Computed values

crystal & symmetry & case & theory & remark & result \\
\hline
deposition reaction Mo(C$_{6}$H$_{6}$)$_{2}$ + 2 SiCl$_{4}$ + 4 H$_{2}$ → MoSi$_{2}$ + 2 C$_{6}$H$_{6}$ + 8 HCl (solid MoSi$_{2}$, all other species gaseous) & - & - & optB88-vdW//rev-vdW-DF2 & this method missed its lab check, putting depositions too far uphill & electronic contribution to the reaction energy 3.54 eV; Gibbs free energy change at 200 °C for gaseous reactants and products each at 1 bar 1.23 eV; Gibbs free energy change at 300 °C for gaseous reactants and products each at 1 bar 0.75 eV; Gibbs free energy change at 400 °C for gaseous reactants and products each at 1 bar 0.27 eV \\
NH$_{2}$/NH-terminated β-Si$_{3}$N$_{4}$(0001) (6.0 NH$_{2}$ nm⁻², 6.0 NH nm⁻²) & - & band of the rock of NH2 bonded to Si (4 modes per cell) at the reacting site before the step N-H* + Hf(MeCp)2Me(OMe) → N-Hf(MeCp)2(OMe)* + CH4, cell area 1.5 nm² & rev-vdW-DF2 & such values missed their lab check in r2SCAN+rVV10 & intensity-weighted mean harmonic frequency 857 cm⁻¹ \\
orthorhombic LaNiSi$_{2}$ & Cmcm, no. 63 & r2SCAN-relaxed structure, c < a < b & r²SCAN & - & Sharvin conductance per unit area through the (001) plane 0.595 ×10¹⁵ S/m²; Sharvin conductance per unit area through the (100) plane 0.502 ×10¹⁵ S/m²; Sharvin conductance per unit area through the (010) plane 0.364 ×10¹⁵ S/m²; Sharvin conductance per unit area through the (110) plane 0.499 ×10¹⁵ S/m²; Sharvin conductance per unit area through the (101) plane 0.537 ×10¹⁵ S/m²; Sharvin conductance per unit area through the (011) plane 0.585 ×10¹⁵ S/m² \\
Si vacancy near the SiO$_{2}$-covered polar faces of 4H-SiC & - & 3.8 Å from the SiO$_{2}$/4H-SiC(000-1) interface (C face, interface 2), on the SiC side, site bonded to 4 C & HISS & one site in one model; the defect moves or rebonds away from this site; the same calculation in HSE06 missed its lab check & Fermi level above the 4H-SiC VBM at which charge states +2 and +1 have equal formation energy 1.42 eV; Fermi level above the 4H-SiC VBM at which charge states +1 and 0 have equal formation energy 2.22 eV; Fermi level above the 4H-SiC VBM at which charge states 0 and -1 have equal formation energy 2.07 eV \\
cubic Au & Fm-3m, no. 225 & Ag substituting for Au at the (111) coherent twin boundary & r²SCAN (VASP) & not checked against measurements & E$_{seg}$ at the site nearest the fault plane, negative for binding 0.002 eV; minimum segregation energy among sites near the fault, negative if attractive 0.000 eV \\
gas-phase reaction MoOF4 + SiF(OSiH3)3 → Mo(OSi(OSiH3)3)F5 & - & second reactant: a molecular model of a fluoride; surface modeled: silica & r²SCAN-D4//ωB97X-D3(BJ) (ωB97X-V for some structures) & not checked against measurements & enthalpy of activation at 298 K (singlet pathway, from separated reactants) 100.2 kJ mol⁻¹ \\
aqueous reaction Zr(OH)$_{3}$-NH$_{2}$ + F⁻ (Zr–N cleavage, cluster model of an oxidized Zr nitride surface) & - & with 3 extra explicit water molecules and 1 M etchant, route where the new group first attaches to the metal & DLPNO-CCSD(T)/CBS//B3LYP-D4 plus ωB97M-V/SMD solvation & this method missed its lab check; the metal has fewer neighbors than in many solids, so may react far more easily than its film; the metal may hold too few waters; ωB97M-V's barriers on metals are below measured ones & free energy of activation ΔG$_{act}$ (25 °C, max. rise from reactants or any prior minimum) 43.0 kJ mol⁻¹; log10 of the per-bond transition state theory rate in s⁻¹ at 25 °C in 1 M etchant 5.3 \\
RhAl & Pm-3m & N trapped at a vacancy of Rh, N next to 4 Al and 1 Rh, including the vacancy's formation, N taken from NH3 with release of H2, removed Rh referred to the pure element & RPBE on rescaled r²SCAN geometries & not checked against measurements & energy of solution ΔE$_{sol}$ (ZPE not included) 3.51 eV; solution energy with zero-point vibrational energy (ZPVE) evaluated at the r2SCAN level 3.11 eV \\
NH$_{3}$(ads) → NH$_{2}$(ads) + H(ads) on Si-terminated TaSi$_{2}$(10-12) & - & - & optB88-vdW//rev-vdW-DF2 & not checked against measurements & Δ$_{r}$E for separately adsorbed species -0.69 eV \\
the reaction Mo(CH2CHCH2)2* → Mo(CH2CHCH2)* + CH2CHCH2* on Mo(110) & - & - & r²SCAN+rVV10//rev-vdW-DF2 & this method puts whole depositions too far uphill & Δ$_{r}$E for separately adsorbed species 0.34 eV \\
aqueous conversion of [Hg(C3H4N2)(OH)(H2O)]⁺ (T-shaped, singlet, ligand bound by 1 ring N, protonated at ring N) to [Hg(C3H4N2)(OH)]⁺ (linear, singlet, ligand bound by 1 ring N, protonated at ring N) & - & balanced by liquid water; ligand, in any protonation state: pyrazole & r²SCAN-D4/SMD//B3LYP-D4 with no outer waters & not checked against measurements & ΔG⦵ at 25 °C -1.8 kJ mol⁻¹ \\
B$_{2}$H$_{6}$ precursor or reactant on an unpassivated α-Al$_{2}$O$_{3}$(0001) surface & - & coverage 0.73 × 10¹⁴ cm⁻², molecular state & r²SCAN+rVV10 & - & shortest bond length between an H atom of the adsorbate and an Al atom of the surface 1.90 Å; maximum adsorption-induced B–H bond length change 0.037 Å \\